First-principles data

According to PBEsol + dilute-defect thermodynamics, Al on Ni's site in Ni5Al3 in Cmmm (the 4h Ni site, with the a axis shorter than b) (remark: not checked against measurements) has an effective energy of formation of the defect at low temperature, stoichiometric crystal of 1.54 eV. At the r2SCAN meta-GGA level, an O atom (bonded to 4 In at 2.10 to 2.16 Å) in amorphous In-Ga oxide (In:Ga = 1:1) (defect-free, quenched sample 1) (remark: such values missed their lab check; a learned potential made the glass; the sign means little, as η is near 1) shows an oxygen-17 quadrupolar coupling C_Q of 1.39 MHz and an asymmetry parameter η of the electric field gradient tensor of 0.96. According to LAK on r2SCAN geometries, an O atom (neighbours Zn at 1.86 Å (which has 3 O), Ga at 1.93 Å (4 O), Ga at 1.98 Å (5 O); 3.73 Å from the defect) at an O vacancy (charge +2; the missing O was bonded to 2 In and 1 Zn; nearest metals In at 2.5 Å, Zn at 2.6 Å, In at 2.7 Å, Ga at 3.3 Å and Ga at 3.6 Å) in InGaZnO$_{4}$ in a low-density amorphous state at 4.75 g/cm³ (remark: such values missed their lab check; a learned potential made the glass; the structure isn't a minimum in HSE06; includes a lasting rearrangement of the glass) has an oxygen-17 quadrupolar coupling C_Q of 4.44 MHz and an asymmetry parameter η of the electric field gradient tensor of 0.30. According to detailed balance with unit sticking on optB88-vdW//rev-vdW-DF2, the Al(N,N'-dimethylacetamidinate)(C$_{2}$H$_{5}$)$_{2}$ fragment on Al/Ir-terminated IrAl(110) (Me-amd: N,N'-dimethylacetamidinate) (remark: the same calculation in rev-vdW-DF2 missed its lab check on binding energies) has a log10(k$_{des}$/s⁻¹) at 200 °C of 0.0, a log10(k$_{des}$/s⁻¹) at 300 °C of 3.8 and a log10(k$_{des}$/s⁻¹) at 400 °C of 6.5. According to DD-r2SCAN + one-dimensional multiphonon theory with HSE06 coupling, the H$_{\mathrm{i}}$–N$_{\mathrm{i}}$ pair in monoclinic HfO$_{2}$ (spin magnetic moments of 1 and 0 μB in charge states +1 and 0, respectively, metastable in charge state +1) (remark: one charge is never the lowest (negative U); the host also self-traps holes; from an extrapolated curve; such values missed their lab check badly, and real capture can be far faster) has a hole-capture cross section of the 0 charge state at room temperature, direct multiphonon process of 1.5e-15 cm². According to PBEsol ΔSCF on r2SCAN+rVV10 geometries, a surface Al atom (bonded to 6 Ru and 2 Al, and to Cl and Mo of the adsorbate; level with the adsorbate-free surface's top heavy atom) beside reacted MoCl5 (split into Cl4Mo (on Al and Ru) and Cl (on Al and Ru)) on clean (110)-oriented RuAl surface (θ = 1.00 nm⁻²) (remark: its lab check passed, but had no case like this; its calibration, in a metal, may not carry over; other products may be lower) has an Al 2p3/2 binding energy (referenced to the Fermi level, calibrated to one measured line) of 72.29 eV. At the scalar-relativistic Hartree-Fock level, an isolated system of one neutral sodium atom and one neutral cadmium atom (lowest state found, impact parameter b = 0, vs. E$_{cm}$) (remark: not checked against measurements) shows a classical turning point at 1 eV of 2.419 Å, a classical turning point at 3 eV of 2.004 Å, a classical turning point at 10 eV of 1.584 Å, a classical turning point at 30 eV of 1.278 Å, a classical turning point at 100 eV of 0.995 Å and a classical turning point at 300 eV of 0.737 Å. At the r2SCAN meta-GGA level, an O atom (neighbours Zn at 1.94 Å (which has 4 O), Zn at 1.96 Å (3 O), Zn at 2.16 Å (5 O), In at 2.27 Å (6 O); 2.52 Å from the defect) at an O vacancy (charge +2; the missing O was bonded to 1 In and 3 Zn; nearest metals Zn at 2.1 Å, In at 2.2 Å, Zn at 2.3 Å, Zn at 2.4 Å and In at 3.4 Å) in amorphous indium zinc oxide with an atomic In:Zn ratio of 1:3 (remark: such values missed their lab check; a learned potential made the glass; includes a lasting rearrangement of the glass) shows an oxygen-17 quadrupolar coupling C_Q of 3.58 MHz and an asymmetry parameter η of the electric field gradient tensor of 0.58. According to DFT (PBEsol), the band of the bend of NH bonded to two Si (the lower in wavenumber of 2 such; 2 modes per cell) at the reacting site before the step N-H* + MoCl5 → N-MoCl4* + HCl on β-Si$_{3}$N$_{4}$(0001) with NH$_{2}$ and NH coverages of 6.0 and 6.0 nm⁻² (1.5 nm² surface cell) (remark: not checked against measurements; rough, from few k-points) has an in-plane IR intensity per cell (x + y) of 240 km/mol. At the BEEF-vdW on rescaled rev-vdW-DF2 geometries level, B_Mo defect at a depth of 2.3 Å in Mo/Si-terminated tetragonal MoSi$_{2}$(110) (B moves off-site on relaxation) (remark: the same calculation in rev-vdW-DF2 missed its lab check on pure metals; metastable, as the impurity lies lower away from the site; reference state: metastable, as the impurity lies lower away from the site) shows a segregation energy relative to the equivalent site 4.6 Å below the surface (negative if this site is favored) of -0.90 eV. According to r2SCAN meta-GGA, an In atom (neighbours O at 2.01, 2.10, 2.18, 2.22 and 2.22 Å; nearest metal Zn at 2.99 Å; 5.12 Å from the defect) at an O vacancy (charge +1; the missing O was bonded to 3 In; nearest metals In at 2.3 Å, In at 2.4 Å, In at 2.8 Å, In at 3.0 Å and In at 3.2 Å) in amorphous indium zinc oxide with an atomic In:Zn ratio of 5:1 (remark: a learned potential made the glass; it may ionize in a larger cell; this form is never the stable one in HSE06) has a s-projected atomic spin population (PAW sphere) of 0.003 electrons, a p component of the local spin magnetization in the PAW sphere of 0.001 electrons and an atomic d spin population ρ$_{d}$ within the PAW radius of 0.000 electrons. According to r2SCAN + Boltzmann transport with a constant relaxation time, Td-NbIrTe$_{4}$ (r2SCAN-optimized geometry with lattice parameters a < b < c) (remark: this method missed its lab check on Hall coefficients for a constant mean free path; without dispersion, so weakly bound layers or chains may lie too far apart; its Fermi surface is small, so slight doping could change this greatly; so anisotropic that a polycrystal's value can lie far from the mean) has a 295 K ordinary Hall coeff. (low field, B along a, − for electrons, + for holes) of 272 ×10⁻¹⁰ m³/C, an ordinary Hall coefficient R$_{0}$ at 295 K in a weak field parallel to b (negative for electron-like carriers) of 103 ×10⁻¹⁰ m³/C, a low-field ordinary R$_{H}$ (295 K, H ∥ c) of -156 ×10⁻¹⁰ m³/C and an orientation-averaged normal Hall coefficient at 295 K (low field, negative for n-type conduction) of 72.9 ×10⁻¹⁰ m³/C. According to r2SCAN+rVV10, AlCl₃ on partially silylated alpha-cristobalite SiO₂(101) with 2.4 OSiMe3 and 2.4 OH per nm² (coverage 0.61 per nm², intact) (remark: distant slab atoms move, so it may depend on the cell's size; one of several forms of this termination) has an E$_{def}$,surf of 0.53 eV, an adsorbate preparation energy of 0.42 eV, an interaction energy (E$_{int}$) of the distorted fragments, adsorbate and surface of -2.54 eV, a change in nonlocal dispersion energy on adsorption of -0.52 eV, a change in zero-point vibrational energy on adsorption of 0.04 eV and a largest harmonic wavenumber of the adsorbed species of 562 1/cm. At the LDA on r2SCAN+rVV10 geometries level, a free-standing wurtzite (P6_3mc) AlN(0001) slab with 6 cation layers (2×2 cell, with 1 × (N³⁻ added on the positive face and N³⁻ taken off on the negative face) per 33 Å² cell) (remark: not checked against measurements; unsure, as the film's gap is nearly or fully closed in r2SCAN+rVV10) shows a surface energy γ (mean of both faces) of 3.4 J m-2, an energy referenced to the bulk hexagonal wurtzite (P63mc) crystal of 582.5 meV per cation, a formation energy per surface charge pair, referenced to the bare film (negative values are favorable) of -1.456 eV and a vacuum level step across the film (positive-polarization side minus negative-polarization side) of -0.11 eV. At the rev-vdW-DF2 level, an adlayer of Me-amd on Si-terminated NiSi2(111) (1.54 nm² cell, Me-amd: N,N'-dimethylacetamidinate) (remark: not checked against measurements; at best metastable in rev-vdW-DF2; a forced packing, past saturation) shows an E$_{f}$/adsorbate (mean) at 4.6 per nm², gas references CH$_{4}$, NH$_{3}$ and H$_{2}$ of 4.25 eV. According to r2SCAN meta-GGA, nitrogen substituting for oxygen in amorphous Ga$_{2}$O$_{3}$ (O site, originally CN = 3 with r(O–Ga) = 1.81, 1.89, 1.90 Å) (remark: a learned potential made the glass; not checked against measurements, and a related check on crystals missed; the RPA puts such levels lower in energy; one site in one model) has a (+/-) thermodynamic transition level below the conduction band edge of 1.15 eV. According to r2SCAN on rescaled PBEsol geometries, a free-standing 2.97 nm thick (0001) film of Co in P63/mmc (15 atomic layers) has a g(E$_{F}$), electronic density of states per atom at the Fermi level of 0.698 states/(eV atom). According to PBEsol ΔSCF on HSE06 geometries, an O atom (bonded to 3 Hf at 2.00 to 2.08 Å; 1.0 Å into the amorphous HfO2 from the SiO2/HfO2 interface nearest the channel's lower face) in a stack of Al-doped HfO$_{2}$/SiO$_{2}$ gate stack on Si(001) (remark: atoms' shifts narrowly missed their lab check; one small model of the interface; a final state kept from drawing electrons into an empty level; includes this model's interface dipole) has a ΔE$_{B}$(O 1s) relative to the average inside the amorphous SiO$_{2}$ on the upper channel face of -1.02 eV, an initial-state term of the O 1s XPS chemical shift, measured from the mean peak position within the amorphous SiO$_{2}$ layer on the upper channel surface of 0.19 eV and a final-state contribution to the O 1s core-level shift relative to the mean line inside the amorphous SiO$_{2}$ on the upper face of the channel of -1.21 eV. At the r2SCAN on HSE06 geometries level, Cl$_{\mathrm{C}}$ in cubic diamond (C) (charge +2, spin 1/2, about C3v symmetry, nucleus: C with 4 C at 1.52 to 1.54 Å, 3.67 Å from the atom with the most spin, mean of 3 alike) (remark: in a test radical the isotropic part was over 25% off the all-electron value) shows a carbon-13 contact hyperfine coupling of 11.8 MHz and a ¹³C anisotropic hyperfine parameter b (A∥ = a + 2b) of 1.39 MHz. According to ωB97M-V//ωB97X-D3(BJ), the gas-phase dissociation GeEt4⁺ → GeEt3⁺ + C2H5 (remark: not checked against measurements) has an E$_{diss}$ at 0 K of 0.96 eV. At the HSE06 on r2SCAN+rVV10 geometries level, perovskite SrTiO3 with 4 Ba for Sr in 8 formula units (one quasi-random cell, (110) film at +2% biaxial strain, space group Cc) (remark: not checked against measurements; for one orientation of the dopants) shows a calculated electronic band gap of 3.8 eV. At the RPBE level, Si at the Σ11 (113)[1-10] symmetric tilt grain boundary in fcc Cu (one solute atom per 0.85 nm²) (remark: the same calculation in r2SCAN missed its lab check) shows a segregation energy at the most stable site, relative to a substitutional site in bulk Cu (negative = favorable segregation) of -0.06 eV. At the DD-r2SCAN level, a vacancy of Si next to a vacancy of Si in diamond cubic Si in Fd-3m (net spin 0 μB at charge 0 and 1 μB at charge -1) (remark: may be a broken-symmetry spin state; the spin is unsure; such barriers missed their lab check, and real ones can be far lower) shows a Marcus activation energy for electron capture by the defect in charge state 0 of 0.08 eV and a Marcus hole-capture barrier, q = -1 of 0.38 eV. At the scalar-relativistic MP2 level, an isolated system of one neutral beryllium atom and one neutral antimony atom (lowest state found, impact parameter b = 0, vs. E$_{cm}$) (remark: not checked against measurements) shows a classical turning point at 1 eV of 1.777 Å, a classical turning point at 3 eV of 1.636 Å, a classical turning point at 10 eV of 1.393 Å, a classical turning point at 30 eV of 1.100 Å, a classical turning point at 100 eV of 0.809 Å and a classical turning point at 300 eV of 0.587 Å. At the HSE06 hybrid DFT level, Li$_{\mathrm{W}}$ in 2H-WSe$_{2}$ (atoms exchanged with reservoirs of the pure elements) (remark: a lower state may be missing; a hybrid suits this metal reservoir poorly; not checked against measurements) shows an E$_{form}$ (E$_{F}$ at midgap) of 3.17 eV, a ground-state defect charge for E$_{F}$ − E$_{V}$ = E$_{g}$/2 of -1 e, a charge-state 0 formation energy (E$_{F}$ at the VB maximum) of 3.44 eV and a charge-state -1 formation energy (E$_{F}$ at the VB maximum) of 3.93 eV. According to PBEsol (partly with r2SCAN force constants) + T-matrix and Boltzmann transport, Li$_{\mathrm{i}}$ in zinc-blende BP (defects of charge +1 at 1 × 10²⁰ cm⁻³, no scattering by free electrons or holes) (remark: the same calculation in r2SCAN missed its lab check on dopants that give free carriers) has a relative reduction in κ$_{ph}$ (300 K) of 24 % and a defect-induced thermal resistivity at room temperature of 0.63 m K/kW. At the optB88-vdW//rev-vdW-DF2 level, the reaction HCl* → Cl* + H* on Ru(0001) precovered with 7.9 Cl per nm² (1.02 nm² cell) (remark: not checked against measurements) shows an energy change of the surface reaction, each species adsorbed on its own of -0.18 eV. At the HSE06-D3//r2SCAN+rVV10 level, hexafluorobutadiene adsorbed on hydroxylated α-Al2O3(0001), with 15.3 bridging OH per nm² (molecularly adsorbed at 0.73 per nm²) (remark: not checked against measurements) shows an adsorption energy (negative if bound) of -0.57 eV. At the RPBE//rev-vdW-DF2 level, the reaction SiH3OCH(CH2N(CH3)2)(CH3)* → SiH2OCH(CH2N(CH3)2)(CH3)* + H* on Ni/Si-terminated NiSi(010) (axes b < a < c) (remark: not checked against measurements) shows an energy change of the surface reaction, each species adsorbed on its own of -0.76 eV. At the r2SCAN-D4//ωB97X-D3(BJ) level, the gas-phase dissociative electron attachment e⁻ + IrCp(PMe3) → Ir(PMe3) + Cp⁻ (remark: not checked against measurements) shows a reaction threshold energy from thermochemistry at 0 K of 1.46 eV. According to HISS + transition-state theory with r2SCAN prefactors, missing oxygen atom in amorphous Ga-Zn oxide with an Ga-to-Zn atomic ratio of 1:5 (remark: a learned potential made the glass; not checked against measurements) has a standard deviation among samples of the activation energy of the defect diffusivity D, charge +2, 100 to 400 °C of 0.16 eV. According to transition-state theory on rev-vdW-DF2//r2SCAN+rVV10, the reaction Ru(dmbd)(CO)3 → Ru(dmbd)(CO)2* + CO* (Ru(dmbd)(CO)3 = tricarbonyl(2,3-dimethylbutadiene)ruthenium) at a full inhibitor layer of trimethoxy(propyl)silane (bound by Si(nPr)(OMe)3 → SiC5H13O2* + CH3O*; 1.7 per nm²) on clean TiN (100) facet (1.78 nm² slab cell, gas phase at 10 Pa) (remark: not checked against measurements; an unconfirmed saddle; its electronic state is in doubt; the product can fall back, so it assumes a further step that takes 1 s; with estimated vibrations) has a log10 of the net rate per site in s⁻¹ at 150 °C, for this reaction in the absence of competing ones of -21.5, a log10 of the net rate per site in s⁻¹ at 250 °C, for this reaction in the absence of competing ones of -20.5 and a log10 of the net rate per site in s⁻¹ at 350 °C, for this reaction in the absence of competing ones of -19.8.